Simulation summary

1. monoclinic AsCdP (space group C2): BEEF-vdW atomic volume 25.1 Å^3/atom